First-principles data

Task: estimate the GGA-PBEsol result for Ba2 La1 O6 Ta1 (Fm3̄m, cubic).
Answer: minimum optical phonon frequency ω_min at the Γ point (imaginary modes negative) -154.4 cm⁻¹, one-third of the trace of the high-frequency dielectric tensor 4.712, directionally averaged long-wavelength refractive index 2.171 and optical birefringence (extraordinary minus ordinary) 0.000

Q: What does PBE+D3(BJ) give for TaTi3Se8 (P-3m1) (+3.6% biaxial strain in the (0001) plane)?
A: The unit-cell parameter a is 3.598 angstrom, the lattice constant c is 23.28 angstrom, the mass density is 6.085 g cm⁻³, the average distance from each atom to its closest neighbor is 2.580 angstrom, the shortest Ta nearest-neighbour distance is 2.624 angstrom and the longest center-to-vertex distance in the Ta coordination polyhedron is 2.624 angstrom.

Task: estimate the GGA-PBE result for Ga2 N1 P1 (P4̄m2, tetragonal).
Answer: ΔEf -0.21 eV/atom

Q: What does HSE give for Ba2HfZrO6 (Fm-3m)?
A: The calculated minimum direct energy gap is 4.932 eV.

Task: estimate the DFT-LDA result for BaFI (F-43m) (at 4 GPa).
Answer: calculated bandgap energy 4.89 eV

Task: estimate the MACE-MPA-0 (machine-learned potential) result for TaNbAsP (Imm2).
Answer: volume per atom 16.5 A^3/atom

Q: What does GGA-PBE give for RbI (rubidium iodide) (Fm3̄m, cubic) (in the KI lattice)?
A: The harmonic average of the effective mass of holes over crystal directions is 0.961 m_e.

Q: What does DFT-LDA give for Cd1 O6 Sn5 (Pm, monoclinic) (remark: doubtful: it includes the strain energy of another functional's geometry)?
A: The ΔEf is -1.31 eV/atom.